Computed values

rhombohedral InAlO<sub>3</sub> (R-3c, #167) by DFT-PBE (remark: doubtful) → hole effective mass m<sub>h</sub>* harmonically averaged over directions 3.049 m_0
triclinic ScInN<sub>2</sub> (P-1, #2), v<sub>N</sub><sup>×</sup> center (next to 4 In and 2 Sc), 24-atom cell by DFT-r2SCAN → theoretical widest gap in the density of states around E<sub>F</sub> 0.314 eV, theoretical electronic gap between occupied and empty levels 0.000 eV
CsYHgSe3 (Cmcm) by DFT-r2SCAN → m<sub>e</sub>* 0.27 m_0
magnesium oxide (MgO), (110) surface, 9.0 Å film by PBE+D3 → theoretical E<sub>g</sub>^dir 2.046 eV; vs measured: bulk MgO (magnesia, Fm-3m): band gap 7.8 eV